DFT results

* freestanding Hf0.5Zr0.5O2 membrane with (001) faces and 6 cation layers, derived from the polar oIII polymorph (Pca2_1), polar axis c, Hf and Zr in alternate planes, 1×2 cell, with 2 × (OH⁻ added on the positive face and H⁺ added on the negative face), doped with 1 Ce for Hf per 53 Å² cell, dopants in the outermost cation layer at the polarization's positive face: r2SCAN on r2SCAN+rVV10 geometries (remark: the same calculation in r2SCAN+rVV10 missed its lab check) segregation energy from the film's middle (negative if favorable) -0.812 eV per Ce